Crystal; Symmetry; Functional; Remark; Result
Cs3Cd(NO3)I4; Pnma, orthorhombic; r2SCAN+rVV10; -; "hull distance 0.0 meV atom⁻¹; E_coh 3.17 eV atom⁻¹; ρ_calc 4.31 g/cc; heat of formation with spin-orbit effects included -1.261 eV atom⁻¹"
Sc12Pd6Bi; Im-3; r²SCAN; -; ΔH_f -0.64 eV atom⁻¹
Li2TlCrBr6; R3, rhombohedral; r2SCAN+U+rVV10; -; "hull distance 69 meV atom⁻¹; ρ_calc 4.70 g/cc; heat of formation with spin-orbit effects included -1.201 eV atom⁻¹"
TbNi2B2C; I4/mmm, tetragonal; r²SCAN; -; average interband contribution to Im(ε) in the 800–2500 nm range 20
Cu2PdSi; I-4m2; HSE06; -; computed bandgap 0.00 eV
CuMoO4; P21/c, monoclinic; r²SCAN; -; valence-band separation E_v1 − E_v2 within the VBM spin channel 0.00 eV
Li2Ag2ZnF6; C2/m, monoclinic; r²SCAN; -; "main component V_zz of the EFG tensor at Zn 1.72 ×10²¹ V/m²; Zn quadrupolar asymmetry parameter η_Q 0.22; modulus of the zinc nuclear quadrupole coupling e²Qq/h 5.07 MHz; maximum zinc nuclear quadrupole resonance (NQR) frequency 1.51 MHz"
ordered SnTe0.8S0.2; I4/mmm, tetragonal; r2SCAN+rVV10; -; "plasma energy 0.89 eV; v_F,rms 4.58 ×10⁵ m/s; product of electrical resistivity ρ and carrier mean free path λ 318 ×10⁻¹⁶ Ω m²; lowest free-carrier plasma energy 0.71 eV; largest principal value of ω_p 0.96 eV; resistivity–mean free path product along the best axis 279 ×10⁻¹⁶ Ω m²"
NbRhPt; Cmcm, orthorhombic; r²SCAN; -; "elastic stiffness constant C11 355 GPa; elastic stiffness constant C12 216 GPa; elastic stiffness constant C13 228 GPa; elastic stiffness constant C22 308 GPa; elastic stiffness constant C23 178 GPa; elastic stiffness constant C33 330 GPa"
BaCuGaP2; C2/m; r²SCAN; -; ΔH_f -0.71 eV atom⁻¹
Ca2ZnAsN; P21/m, monoclinic; r²SCAN; -; energy offset between the first and second valence bands 0.58 eV
C15H10Cl2O2; P-1, triclinic; r2SCAN+rVV10; -; volume 10.7 Å^3/atom
Ru; P63/mmc; r²SCAN; -; average QTAIM atomic volume of Ru 13.5 Å^3
RhAs2O6; C2/m; r²SCAN; -; "minimum arsenic–oxygen bond distance d_min 1.81 angstrom; minimum rhodium–oxygen bond distance d_min 2.10 angstrom"
Na5TlS4; P21/m, monoclinic; r²SCAN; -; "effective mass of holes at 2° to the bc-plane normal 0.46 m_0; m* of holes at 2° from the c-axis 2.8 m_0; m_h* along b 2.8 m_0"
Cu4FeS4; I-42m, tetragonal; r²SCAN; -; volume 16.6 Å^3/atom
Rb2Np2O7; Imma; HSE06; -; computed bandgap 3.48 eV
C6H8FeKN3O10; P2/c, monoclinic; r2SCAN+U+rVV10; -; "minimum oxygen–hydrogen bond distance d_min 0.97 angstrom; minimum carbon–oxygen bond distance d_min 1.24 angstrom; minimum carbon–nitrogen bond distance d_min 1.32 angstrom; minimum iron–nitrogen bond distance d_min 2.09 angstrom; minimum potassium–oxygen bond distance d_min 2.71 angstrom"
LuPdZn; P-62m, hexagonal; r²SCAN; -; "shear modulus 26.5 GPa; elastic modulus 73.2 GPa; Poisson's coefficient ν 0.38; ρ_calc 10.3 g/cc; bulk modulus (K) 104 GPa; universal anisotropic index 0.57"
CaLa5Ag4; P4/mmm; r²SCAN; -; "minimum lanthanum–silver bond distance d_min 3.27 angstrom; minimum Ca–Ca interatomic distance 3.81 angstrom"
Ca2Pd4Ga3Sn; P-4m2; r²SCAN; -; "imaginary part of the interband dielectric function at 3 eV 4.9; imaginary part of the interband dielectric function at 5 eV 5.6"
BaNbF7; Pa-3; HSE06; -; "computed E_g^dir 7.15 eV; computed band gap in the presence of spin-orbit coupling 7.14 eV"
Cs2HgZn2H6; P-1, triclinic; r²SCAN; -; "avg. Bader charge (Cs) 0.83 e; avg. Bader charge (Hg) -0.05 e; avg. Bader charge (Zn) 0.64 e; avg. Bader charge (H) -0.48 e"
Tm6PuO12; R-3, rhombohedral; HSE06; 4f levels left out; computed E_g^dir 2.73 eV